First-principles data

- tetragonal AlGa2BP4 [I-42m, No. 121]: HSE06 hybrid DFT theoretical smallest direct gap 1.810 eV
- tetragonal GaInCu2Te4 [I-4, No. 82], at 8 GPa: r2SCAN meta-GGA volume 25.6 Å³/atom